{"formula": "Y₄O", "sg": "C2/c", "xc": "r2SCAN+rVV10", "formation energy from the elements [eV atom⁻¹]": -1.2}
{"formula": "UCaTl₂Te₄", "sg": "P2/m", "xc": "r2SCAN+rVV10", "formation energy from the elements [eV atom⁻¹]": -1.0}
{"formula": "WK₂Br₄F₂", "sg": "C2/m", "xc": "r2SCAN+U+rVV10", "formation energy from the elements [eV atom⁻¹]": -1.8}
{"formula": "GaCu₃Ca₂", "sg": "P6₃/mmc", "xc": "DFT (r2SCAN)", "formation energy from the elements [eV atom⁻¹]": -0.2}
{"formula": "Au₃CuY₄", "sg": "Pmm2", "xc": "DFT (r2SCAN)", "formation energy from the elements [eV atom⁻¹]": -0.8}
{"formula": "Hf₃Li₁₄Rb₂O₁₄", "sg": "Immm", "xc": "DFT (r2SCAN)", "formation energy from the elements [eV atom⁻¹]": -2.5}
{"formula": "Bi₆PbBa₃Se₁₃", "sg": "P2₁/m", "xc": "r2SCAN+rVV10", "formation energy from the elements [eV atom⁻¹]": -1.0}
{"formula": "PmSeO₃F", "sg": "P2₁/m", "xc": "DFT (r2SCAN)", "formation energy from the elements [eV atom⁻¹]": -2.5}
{"formula": "In₅AuSr", "sg": "P4/mmm", "xc": "DFT (r2SCAN)", "formation energy from the elements [eV atom⁻¹]": -0.3}
{"formula": "C₁₄H₁₀Cl₃NO₄", "sg": "C2", "xc": "r2SCAN+rVV10", "formation energy from the elements [eV atom⁻¹]": -0.3}
{"formula": "Tl₈SI₃Cl₃", "sg": "R3̄m", "xc": "r2SCAN+rVV10", "formation energy from the elements [eV atom⁻¹]": -0.8}
{"formula": "AlGa₃Sr", "sg": "I4mm", "xc": "DFT (r2SCAN)", "formation energy from the elements [eV atom⁻¹]": -0.4}
{"formula": "C₁₄H₁₅NO₄", "sg": "P1̄", "xc": "r2SCAN+rVV10", "formation energy from the elements [eV atom⁻¹]": -0.3}
{"formula": "Al₂ZnCu₄Sc", "sg": "P4/mmm", "xc": "DFT (r2SCAN)", "formation energy from the elements [eV atom⁻¹]": -0.2}
{"formula": "MnSrBaO₄", "sg": "I4mm", "xc": "r2SCAN+U", "formation energy from the elements [eV atom⁻¹]": -2.7}
{"formula": "IrAg₃Br₂Cl₆", "sg": "C2/m", "xc": "r2SCAN+rVV10", "formation energy from the elements [eV atom⁻¹]": -0.6}
{"formula": "Ba2TbAg5S6", "sg": "C2/m", "xc": "DFT (r2SCAN)", "formation energy from the elements [eV atom⁻¹]": -1.2}
{"formula": "Pd₁₄FeMg", "sg": "P4/mmm", "xc": "DFT (r2SCAN)", "formation energy from the elements [eV atom⁻¹]": -0.2}
{"formula": "Th₄Cm₃O₁₄", "sg": "C2/m", "xc": "DFT (r2SCAN)", "formation energy from the elements [eV atom⁻¹]": -3.7}
{"formula": "TiZr₃Nd₄O₁₄", "sg": "R3̄m", "xc": "DFT (r2SCAN)", "formation energy from the elements [eV atom⁻¹]": -3.7}
{"formula": "Mg₂SrCs₃H₉", "sg": "P3̄m1", "xc": "DFT (r2SCAN)", "formation energy from the elements [eV atom⁻¹]": -0.4}
{"formula": "Ba5SnCl5", "sg": "C2/m", "xc": "r2SCAN+rVV10", "formation energy from the elements [eV atom⁻¹]": -2.2}
{"formula": "Rh₂Cr", "sg": "Cmcm", "xc": "DFT (r2SCAN)", "formation energy from the elements [eV atom⁻¹]": -0.1}
{"formula": "ZnLiRbTe₂", "sg": "I4̄m2", "xc": "r2SCAN+rVV10", "formation energy from the elements [eV atom⁻¹]": -1.0}